formula, space group, case, theory, remark, result
SrGaP2O8, "C2/m, No. 12", -, OFR2, -, mean density of states in a window of roughly ±0.4 eV centred on E_F 0.650 states/eV per atom
Li8SnGeO8, "Amm2, No. 38", -, DFT (r2SCAN), -, cell volume per atom 10.0 Å³ per atom
Co6PdNi, "Pmm2, No. 25", -, EAM (force field), -, Hill shear modulus 59.42 GPa; modulus of elasticity (Hill average) 160.6 GPa; Poisson's ratio ν_H in the Hill approximation 0.351; longitudinal sound velocity v_l (polycrystalline) 5.296 km s⁻¹; v_t (polycrystal) 2.535 km s⁻¹; Debye characteristic temperature from elastic data 374.5 K
Bi2InS4I, "C2/m, No. 12", (001) plane strained biaxially by -3%, DFT (r2SCAN), -, a 12.34 Å; lattice parameter b 3.835 Å; c lattice constant 10.04 Å; theoretical density 6.102 g/cm3; mean nearest-neighbor separation 2.723 Å; min. I–1NN distance 3.403 Å
Nb2Ru7Co, "P3m1, No. 156", -, hybrid DFT (HSE06), -, calculated VBM–CBM gap 0.00 eV
ScAg5, "C2/m, No. 12", (010) plane strained biaxially by +2%, hybrid DFT (HSE06), -, mean density of states in a window of roughly ±0.2 eV centred on E_F 0.409 states/eV per atom; mean in-plane normal stress in the tension-positive convention 0.905 GPa
Ti8Sn, "I4/mmm, No. 139", -, DFT (r2SCAN), -, mean density of states in a window of roughly ±0.2 eV centred on E_F 1.115 states/eV per atom
Sc2NiAl3, "R-3m, No. 166", -, MACE-MPA-0 (machine-learned potential), -, bulk modulus 108 GPa
Cu3AsTe4, I-42m, +4.5% shear strain between [110] and [001], DFT (r2SCAN), -, mean density of states in a window of roughly ±0.2 eV centred on E_F 0.339 states/eV per atom; energy relative to the unstrained structure 4.938 meV per atom; shear stress σ_s 1.303 GPa
Ge2SnS3Se3, "P3m1, No. 156", -, hybrid DFT (HSE06), -, calculated VBM–CBM gap 0.53 eV
RbCrSe2, "R-3m, No. 166", ↑↑↓↓ spin order, HSEsol, -, magnetic moment 0.00 Bohr magnetons per atom
Y2Zn2In, "P4/mbm, No. 127", -, DFT-PBEsol, -, bulk modulus 71 GPa
CrRh6Ru, "P4/mmm, No. 123", -, SevenNet-l3i5 (machine-learned potential), without LO-TO splitting, highest optical phonon frequency at Γ 212 1/cm
ZrPd2NiSi4, "Pm, No. 6", -, MACE-MPA-0 (machine-learned potential), -, Hill shear modulus 50.98 GPa; modulus of elasticity (Hill average) 135.2 GPa; Poisson's ratio ν_H in the Hill approximation 0.326; longitudinal sound velocity v_l (polycrystalline) 5.449 km s⁻¹; v_t (polycrystal) 2.766 km s⁻¹; Debye characteristic temperature from elastic data 375.9 K
Mn6SiGeC2, "I-42m, No. 121", -, DFT (LDA), -, magnetic moment 1.03 Bohr magnetons per atom
AgBC4PN3, R3m, -1.2% uniaxial strain along [11-20], HSE06+BSE, -, binding energy E_b of the lowest-energy direct exciton 2.845 eV; lowest bright exciton energy 3.633 eV